FeSrSi2O6 (space group P-1, No. 2) by r²SCAN+U -> average volume per atom 12.6 Å^3/atom
TaGaO4 (space group I41/a, No. 88) by PBEsol -> magnetic moment per atom 0.00 μ_B/atom
PbBiFeMoO6F (space group Cc) by r²SCAN+rVV10 -> average volume per atom 13.9 Å^3/atom
W4CrFePtCu (space group Pbcm) by r²SCAN -> average volume per atom 14.7 Å^3/atom
Ni3Ge2(10-11) surface (space group R-3m, No. 166), spin-paired calculation by r²SCAN -> work function 4.72 eV
NaAgNb4Br4F24 (space group P-1), (1-10) surface by r²SCAN+rVV10 (remark: perhaps lowered by a distortion) -> surface energy 0.27 J/m²
InTcNbSc (space group I-4m2, No. 119) by r²SCAN -> average volume per atom 18.6 Å^3/atom
AlFe4GeO8 (space group P213, No. 198) by r²SCAN -> ΔE_f -1.86 eV/atom